With vdW-DF2, we obtain for neutral antisite copper on the silicon sublattice in Cu3Si [No. 59] (32-site supercell, μ_Si at the Si-rich limit) (remark: doubtful: it includes the strain energy of another functional's geometry) a formation enthalpy of -0.91 eV. With MACE-MPA-0+D3(BJ) (machine-learned potential), we obtain for LaSc3N2O3 [Cm] a bulk modulus of 112 GPa.